Computed values

Within PET-MAD-S 1.6 (machine-learned potential), BiCsZn (space group P4/nmm) is found to have an E$_{form}$ of -0.36 eV/atom.

Al$_2$AsB$_6$P$_2$Sb$_5$ (space group Cm) was studied in r2SCAN, where its E$_{form}$ equals 0.26 eV/atom.

GeSc$_2$Te$_4$ (space group I$\bar{4}$m2) was studied in PET-OMAD-S (machine-learned potential), where its E$_{form}$ equals -0.82 eV/atom.

CF$_2$In$_2$ (space group R$\bar{3}$m) was studied in vdW-DF-cx (remark: doubtful: it includes the strain energy of another functional's geometry), where its E$_{form}$ equals -0.82 eV/atom.